DFT results

According to LDA, rhombohedral GeS (germanium monosulfide) (space group R3m, no. 160) (+1.5% biaxial strain in the (0001) plane, other dimensions held) has an elastic strain energy of 4.093 meV atom⁻¹ and a mean in-plane stress (negative in compression) of 2.386 GPa.

According to PET-OMat-S (machine-learned potential), tetragonal Ba2HfO6Zr (space group P4/mmm, no. 123) (+4.5% uniaxial strain along [100], other dimensions held) has an elastic strain energy of 24.34 meV atom⁻¹ and a uniaxial normal stress (compression negative) of 11.06 GPa.

At the PBE level, tetragonal MoRu2Ti (space group P4/mmm, no. 123) (+3% uniaxial strain along [001]) (remark: doubtful) shows an elastic strain energy of 7.615 meV atom⁻¹.

According to SevenNet-l3i5+D3(BJ) (machine-learned potential), monoclinic TiSiO4 (titanium orthosilicate) (space group P2, no. 3) (-1.6% uniaxial strain along [010]) has an elastic strain energy of 0.387 meV atom⁻¹ and a uniaxial normal stress (compression negative) of -0.530 GPa.

According to PET-MAD-S 1.6+D3(BJ) (machine-learned potential), antifluorite dimagnesium carbide (-3.6% uniaxial strain along [001], other dimensions held) has an elastic strain energy of 16.23 meV atom⁻¹ and a uniaxial normal stress (compression negative) of -11.41 GPa.

According to r2SCAN, trigonal ordered CdS0.75Te0.25 (space group P3m1, no. 156) (-3.6% biaxial strain in the (0001) plane, other dimensions held) has an elastic strain energy of 31.34 meV atom⁻¹ and a mean in-plane stress (negative in compression) of -5.122 GPa.

According to PBE, trigonal C2SiTi (space group P3m1, no. 156) (+1% uniaxial strain along [0001]) has an elastic strain energy of 0.434 meV atom⁻¹ and a uniaxial normal stress (compression negative) of 1.535 GPa.

At the r2SCAN+rVV10 level, tetragonal ordered Sn0.5Ge0.5O (space group P4/nmm, no. 129) (+1.6% biaxial strain in the (001) plane) shows an elastic strain energy of 4.988 meV atom⁻¹ and a mean in-plane stress (negative in compression) of 3.453 GPa.

According to CHGNet 0.3.0+D3(BJ) (machine-learned potential), rhombohedral Cd2S3Te2Zn3 (space group R3m, no. 160) (-0.5% biaxial strain in the (11-20) plane) has an elastic strain energy of 0.138 meV atom⁻¹ and a mean in-plane stress (negative in compression) of -0.175 GPa.

At the SevenNet-l3i5 (machine-learned potential) level, Ba3SrTa2O9 (space group P-3m1) (+2% biaxial strain in the (11-20) plane, other dimensions held) shows an elastic strain energy of 7.625 meV atom⁻¹ and a mean in-plane stress (negative in compression) of 3.663 GPa.

According to PET-MAD-S 1.6 (machine-learned potential), tetragonal CaH4Rb2 (space group I4/mmm, no. 139) (-2% biaxial strain in the (110) plane) has an elastic strain energy of 2.266 meV atom⁻¹ and a mean in-plane stress (negative in compression) of -0.894 GPa.

According to MEAM (force field), Fe4CoNi3 (space group I4/mmm) (+1.5% uniaxial strain along [001]) has an elastic strain energy of 1.596 meV atom⁻¹ and a uniaxial normal stress (compression negative) of 3.011 GPa.

At the PET-OMat-S (machine-learned potential) level, rhombohedral C2TaV (space group R-3m, no. 166) (+2.25% uniaxial strain along [0001]) shows an elastic strain energy of 6.215 meV atom⁻¹ and a uniaxial normal stress (compression negative) of 8.639 GPa.

At the PBE level, 18R-zinc sulfide (+1.5% biaxial strain in the (0001) plane, other dimensions held) shows an elastic strain energy of 4.192 meV atom⁻¹ and a mean in-plane stress (negative in compression) of 2.374 GPa.

At the PET-OMAD-S (machine-learned potential) level, cubic Li8OS3 (space group Pm-3m, no. 221) (+1.5% biaxial strain in the (001) plane) shows an elastic strain energy of 1.984 meV atom⁻¹ and a mean in-plane stress (negative in compression) of 1.560 GPa.

At the r2SCAN level, GeSiO4 (space group I-4) (+2.4% biaxial strain in the (110) plane) shows an elastic strain energy of 3.616 meV atom⁻¹ and a mean in-plane stress (negative in compression) of 1.809 GPa.

At the PBE level, Pb6S3SeTe2 (space group C2/m) (-0.5% biaxial strain in the (100) plane) shows an elastic strain energy of 0.425 meV atom⁻¹ and a mean in-plane stress (negative in compression) of -0.454 GPa.

According to PET-OMAD-S (machine-learned potential), NaLiTaNbO6 (space group R3) (+2% biaxial strain in the (10-10) plane, other dimensions held) has an elastic strain energy of 7.403 meV atom⁻¹ and a mean in-plane stress (negative in compression) of 4.806 GPa.

According to PET-OMat-S (machine-learned potential), monoclinic ordered TiSi0.5Ge0.5 (space group P2/m, no. 10) (-2.4% uniaxial strain along [100]) has an elastic strain energy of 3.627 meV atom⁻¹ and a uniaxial normal stress (compression negative) of -3.331 GPa.

According to PBE+D3(BJ), hexagonal ordered W0.5Mo0.5S2 (space group P-6m2, no. 187) (+1% uniaxial strain along [1-100]) has an elastic strain energy of 1.103 meV atom⁻¹ and a uniaxial normal stress (compression negative) of 2.203 GPa.

According to PET-OMat-S (machine-learned potential), orthorhombic HInO2 (space group Pmn2_1, no. 31) (-3.6% biaxial strain in the (001) plane, other dimensions held) has an elastic strain energy of 24.95 meV atom⁻¹ and a mean in-plane stress (negative in compression) of -11.62 GPa.

At the MACE-MPA-0 (machine-learned potential) level, rhombohedral ordered Sc0.5In0.5N (space group R-3m, no. 166) (-2% biaxial strain in the (0001) plane) shows an elastic strain energy of 13.27 meV atom⁻¹ and a mean in-plane stress (negative in compression) of -9.074 GPa.

At the GFN1-xTB (tight binding) level, monoclinic ordered Ga1.5Al0.5O3 (space group Cm, no. 8) (-1% uniaxial strain along [010]) shows an elastic strain energy of 0.623 meV atom⁻¹ and a uniaxial normal stress (compression negative) of -1.799 GPa.

According to PW91, Cu2SnS3 (space group Cc) (-1% biaxial strain in the (001) plane) has an elastic strain energy of 1.628 meV atom⁻¹ and a mean in-plane stress (negative in compression) of -1.262 GPa.